PET-MAD-S 1.6 (machine-learned potential) predicts that PbCd4Se5 (Imm2) has a lowest optical phonon at the zone centre (negative if imaginary) of 16.41 cm⁻¹.